Calculated properties

Task: estimate the RPBE result for adsorbed HCHO on bare Co(0001) (associative (non-dissociative) adsorption at 1.19 nm⁻²).
Answer: shortest adsorbate–surface C–Co distance 1.99 angstrom